Computed values

NbVMo2 (Fm-3m) was studied in DFT-PBEsol, where its elastic constant C44 equals 62.65 GPa, its Drude plasma energy (mean over directions) equals 7.917 eV, its resistivity times mean free path, ρλ (mean over directions) equals 6.254 10⁻¹⁶ Ω m², its Poisson's ratio (Hill average) equals 0.343, its longitudinal speed of sound in a polycrystal equals 6.128 km/s and its transverse speed of sound in a polycrystal equals 2.997 km/s.
Within PET-MAD-S 1.6+D3(BJ) (machine-learned potential), ZrTi₃F₈ (R3m, #160) is found to have an elastic constant C44 of 2.67 GPa, a highest zone-centre vibration of the computed cell of 571.0 cm⁻¹, an energy of mixing from TiF2 and ZrF2 in the R3m structure of 18.20 meV/atom and a Poisson's ratio (Hill average) of 0.273.
Within MACE-MPA-0 (machine-learned potential), Ir₂InGa (P4/mmm, #123) is found to have an elastic constant C44 of 63.55 GPa, a Poisson's ratio (Hill average) of 0.358, a longitudinal speed of sound in a polycrystal of 4.428 km/s, a transverse speed of sound in a polycrystal of 2.082 km/s and an elastic Debye temperature of 279.1 K.
Within DFT-r2SCAN, V₂FePd₅ (I4/mmm, #139) (remark: doubtful) is found to have an elastic constant C44 of 92.81 GPa, a Poisson's ratio (Hill average) of 0.313, a longitudinal speed of sound in a polycrystal of 5.192 km/s, a transverse speed of sound in a polycrystal of 2.706 km/s and an elastic Debye temperature of 370.2 K.
Within PET-OMat-S (machine-learned potential), NaCd₂GaSe₄ (I4̄, #82) is found to have an elastic constant C44 of 15.43 GPa, a Poisson's ratio (Hill average) of 0.347, a longitudinal speed of sound in a polycrystal of 3.485 km/s, a transverse speed of sound in a polycrystal of 1.685 km/s and an elastic Debye temperature of 183.6 K.
Cd₆HgS₆Se (R3m, #160) was studied in PET-OMat-S (machine-learned potential), where its elastic constant C44 equals 14.90 GPa, its Poisson's ratio (Hill average) equals 0.349, its longitudinal speed of sound in a polycrystal equals 3.820 km/s, its transverse speed of sound in a polycrystal equals 1.841 km/s and its elastic Debye temperature equals 206.0 K.
GdPt₅Al₂ (I4/mmm, #139) was studied in PET-OMat-S (machine-learned potential), where its elastic constant C44 equals 78.70 GPa, its Poisson's ratio (Hill average) equals 0.325, its longitudinal speed of sound in a polycrystal equals 4.103 km/s, its transverse speed of sound in a polycrystal equals 2.091 km/s and its elastic Debye temperature equals 275.4 K.
RbSrMgIn (F4̄3m, #216) was studied in DFT-PBEsol, where its elastic constant C44 equals 16.56 GPa, its Drude plasma energy (mean over directions) equals 3.365 eV, its resistivity times mean free path, ρλ (mean over directions) equals 19.59 10⁻¹⁶ Ω m² and its Poisson's ratio (Hill average) equals 0.320.